{"compound": "Ge3S3Sb2Te3", "space_group": "Cm", "system": "+0.75% biaxial strain in the (100) plane", "method": "r2SCAN", "unit cell dimension a [angstrom]": 12.99, "cell parameter along the b axis [angstrom]": 5.933, "unit-cell parameter c [angstrom]": 8.969, "D_calc [g cm⁻³]": 4.940, "average nearest-neighbor distance [angstrom]": 2.554, "shortest center-to-vertex distance in the Te coordination polyhedron [angstrom]": 2.720}
{"compound": "C5Hf8", "space_group": "R-3m", "method": "r2SCAN", "unit cell dimension a [angstrom]": 6.543, "unit-cell parameter c [angstrom]": 15.95, "D_calc [g cm⁻³]": 12.53, "average nearest-neighbor distance [angstrom]": 2.267, "shortest center-to-vertex distance in the C coordination polyhedron [angstrom]": 2.258, "distance from carbon to the furthest atom in its first coordination sphere [angstrom]": 2.313}